First-principles data

formula & case & theory & remark & core-level Hf 4f7/2 binding energy (from the vacuum level of the adsorbate-free surface, calibrated to one measured line) [eV] \\
\hline
bare monoclinic HfO2(-111) & surface Hf atom (bonded to 6 O, and to S of the adsorbate; 1.1 Å below the adsorbate-free surface's top heavy atom) beside intact adsorbed MeSH, coverage 0.76 per nm² & PBEsol ΔSCF on r2SCAN+rVV10 geometries & its lab check passed, but had no case like this; its calibration, in a metal, may not carry over; at best metastable, as a reacted form is lower; less sure for a transition metal in a compound & 21.38 \\